Ba2PbCaSe3S in P1 was studied in PET-MAD-S 1.6 (machine-learned potential), where its B$_{0}$ equals 46 GPa.

The (001) facet of BaZnSe$_{2}$ in Pnma (22.8 Å thin film) was studied in HSE06, where its ionisation energy equals 5.59 eV.

The Ta$_\text{Ru}^{0}$ defect in Ta$_{2}$Ru in Cmcm (36 atoms per supercell) was studied in HSE06, where its D(E) averaged from about 0.4 eV below to about 0.4 eV above E$_{F}$ equals 0.409 states/eV per atom.

Within PBEsol+DMFT, the (110) facet of Mn$_{8}$Co in I4/mmm (10.4 Å thin film) is found to have a maximum PM-phase persistent d-shell moment of 2.973 Bohr magnetons and a highest instantaneous on-site magnetic moment of the d electrons of 3.297 Bohr magnetons.

Within GAM, a neutral Ni vacancy in a sheet of NiTeS (36-atom cell) is found to have a calculated highest occupied to lowest unoccupied eigenvalue gap of 0.000 eV.

Within PBEsol, Ba4Pd3Cu in Pmm2 is found to have a D(E) averaged from about 0.4 eV below to about 0.4 eV above E$_{F}$ of 0.498 states/eV per atom.

GdCoSi$_{3}$ in Fmm2 was studied in r2SCAN, where its B$_{0}$ equals 129 GPa.

The (110) facet of Fe$_{3}$Pd$_{5}$ in P4/mmm (7.6 Å thin film) was studied in EAM (force field), where its specific surface energy equals 1.70 J/m2.

Within r2SCAN+SOC, the Zr$_\text{Si}^{0}$ defect (next to 6 Sc and 3 Zr) in ScZrSi in P$\bar{6}$2m (pure-element reservoirs, 27-atom supercell) (remark: doubtful: it includes the strain energy of another functional's geometry) is found to have a ΔE$_{f}$ of 3.52 eV.

Si2C in I-4m2 was studied in MACE-MPA-0 (machine-learned potential) (remark: doubtful: it relaxed to a cell whose proportions differ from the given one's by over 8%), where its volume equals 13.0 Å3/atom.

A two-dimensional crystal of HfPt$_{2}$S$_{2}$Se$_{4}$ in C2/m (number of layers: 1) was studied in SevenNet-l3i5+D3(BJ) (machine-learned potential), where its E$_{f}$ equals -0.64 eV/atom.

Within r2SCAN+SOC, Sr$_{4}$PtPd$_{5}$P$_{6}$ in Immm is found to have a D(E) averaged from about 0.4 eV below to about 0.4 eV above E$_{F}$ of 0.339 states/eV per atom.

The (001) facet of NiCu$_{2}$Sn$_{4}$ in C2/m (15.4 Å thin film) was studied in r2SCAN+rVV10, where its specific surface energy equals 0.92 J/m2.

The (110) surface of Fe3PtNi2 in P4/mmm (5.5 Å film) was studied in PBEsol, where its D(E) averaged from about 0.2 eV below to about 0.2 eV above E$_{F}$ equals 1.049 states/eV per atom and its largest local magnetic moment (spin contribution) equals 3.068 Bohr magnetons.

The K$_\text{Cs}$ defect in Cs$_{2}$AgAuTe$_{2}$ in P$\bar{6}$m2 (sublattice concentration 1/8) was studied in HSE06 (remark: doubtful: it includes the strain energy of another functional's geometry), where its substitutional energy equals 0.16 eV.

The Vac$_\text{P}^{0}$ defect (site 5 of 6) in In$_{3}$AlP$_{3}$As in R3m (48 atoms per supercell) was studied in r2SCAN (remark: doubtful: the moment doesn't fit the electron count, so bands are partly filled on this k-mesh), where its cell spin magnetic moment equals 0.875 Bohr magnetons and its largest local magnetic moment (spin contribution) equals 0.157 Bohr magnetons.

Within LDA, the (110) facet of Sc$_{4}$AsSe$_{4}$ in I4/m (6.0 Å thin film) is found to have a D(E) averaged from about 0.2 eV below to about 0.2 eV above E$_{F}$ of 0.679 states/eV per atom.

Within PBEsol, the Cd$_\text{Ga}$ defect in Sc$_{3}$Zn$_{7}$Ga$_{2}$ in C2/m (sublattice concentration 1/6) is found to have a D(E) averaged from about 0.4 eV below to about 0.4 eV above E$_{F}$ of 0.623 states/eV per atom.

Within PBEsol, Ag substituting for Zn in rock-salt ZnO in Fm-3m (1 in 16) (remark: doubtful) is found to have a substitutional energy of 3.39 eV.

Within PET-MAD-S 1.6 (machine-learned potential), the (001) facet of Sc$_{4}$CSn$_{2}$ in I4/mmm (22.2 Å thin film) is found to have a specific surface energy of 0.78 J/m2.

Within N12, Hf3TiSe8 in P-3m1 (remark: doubtful: it includes the strain energy of another functional's geometry) is found to have an E$_{f}$ of -1.18 eV/atom.

A neutral Mo-on-Mn antisite in MoMnIr2 in P4/mmm (32-atom cell, from the pure elements) was studied in r2SCAN (remark: doubtful: it includes the strain energy of another functional's geometry), where its ΔE$_{f}$ equals 0.32 eV.

Within HSE06, Cs$_{2}$MgCrH$_{6}$ in P$\bar{3}$m1 is found to have a C$_{44}$ of 5.95 GPa, a largest local magnetic moment (spin contribution) of 1.604 Bohr magnetons, a Poisson's ratio (Hill) of 0.254, an isotropic aggregate V$_{P}$ of 3.262 km s⁻¹, an aggregate shear-wave velocity V$_{S}$ of 1.873 km s⁻¹ and a Debye temperature from elastic constants of 237.7 K.

In experiments on undoped AgAlO2 (orthorhombic β, Pna21), the band gap is 2.95 eV. Within r2SCAN, the Te$_\text{Al}$ defect in 2H delafossite silver aluminate (sublattice concentration 1/8) is found to have a calculated maximum bandgap in the neighbourhood of the Fermi energy of 0.632 eV and a calculated highest occupied to lowest unoccupied eigenvalue gap of 0.000 eV.